{"formula": "gaseous SiF3(NiPr2)", "xc": "PBE0-D3(BJ)", "R(Si-F), central atom-ligand [angstrom]": 1.579, "R(Si-N), central atom-ligand [angstrom]": 1.673, "central Si atomic charge from intrinsic atomic orbitals [e]": 1.96, "net Bader charge on the Si center [e]": 3.29}
{"formula": "intermediate in the aqueous cleavage of the Si-F bond of Si(SiH3)3-F (a cluster model of silicon after a halogen's etch) by water", "case": "6 further explicit waters, in pure water, associative path; at this point: adduct", "xc": "B3LYP-D4/C-PCM", "Si–F(leaving group) distance [angstrom]": 1.723, "interatomic distance between Si and O in the new bond [angstrom]": 2.425, "bond angle between the newly attached and departing groups [deg]": 178}
{"formula": "gaseous SiF2(NEt2)", "case": "name: (diethylamido)difluorosilicon", "xc": "ωB97X-D3(BJ)", "silicon–fluorine distance (centre to ligand) [angstrom]": 1.605, "distance between the silicon and nitrogen atoms [angstrom]": 1.701, "bond angle ∠(F–Si–F) [deg]": 108, "angle subtended at Si by F and N [deg]": 108}
{"formula": "gaseous SiF2Br2", "case": "name: dibromodifluorosilane", "xc": "ωB97X-D3(BJ)", "silicon–fluorine distance (centre to ligand) [angstrom]": 1.577, "silicon–bromine distance (centre to ligand) [angstrom]": 2.167, "bond angle ∠(Br–Si–Br) [deg]": 112, "angle subtended at Si by Br and F [deg]": 109, "bond angle ∠(F–Si–F) [deg]": 108}
{"formula": "gaseous SiH2F2", "xc": "PBE0-D3(BJ)", "Si-F internuclear distance [angstrom]": 1.59, "Si-H internuclear distance [angstrom]": 1.47}
{"formula": "first transition state in the aqueous cleavage of the Si-F bond of Si(OSiH3)3-F (a cluster model of fluorinated SiO2) by water (helped by NH4⁺)", "case": "3 further explicit waters, etchant at 1 mol/L, associative path; at this point: Si-O forms", "xc": "B3LYP-D4/C-PCM", "Si–F(leaving group) distance [angstrom]": 1.654, "imaginary-mode frequency ν_i (magnitude) [1/cm]": 114, "Si-O distance (forming bond) [angstrom]": 2.279, "forming bond–leaving group bond angle [deg]": 178}
{"formula": "SiF4 + Al(CH3)3 → SiF3CH3 + Al(CH3)2F (gas-phase ligand exchange)", "xc": "ωB97X-D3(BJ)", "first reactant's reacting Si–F bond length [angstrom]": 1.57, "Si-F Mayer BO (reacting bond, reactant 1)": 1.20, "first reactant's Hirshfeld charge on silicon [e]": 0.69, "second reactant's reacting Al–C bond length [angstrom]": 1.96, "MBO of the reacting Al–C bond in reactant 2": 1.05, "Hirshfeld atomic charge q(Al) in the second reactant [e]": 0.59}
{"formula": "first transition state in the aqueous cleavage of the Si-F bond of Si(SiH3)3-F (a cluster model of silicon after a halogen's etch) by water (helped by NH3)", "case": "3 further explicit waters, etchant at 1 mol/L, associative path; at this point: Si-O forms and H transfer", "xc": "B3LYP-D4/C-PCM", "Si–F(leaving group) distance [angstrom]": 1.749, "imaginary-mode frequency ν_i (magnitude) [1/cm]": 842, "Si-O distance (forming bond) [angstrom]": 2.106, "forming bond–leaving group bond angle [deg]": 179}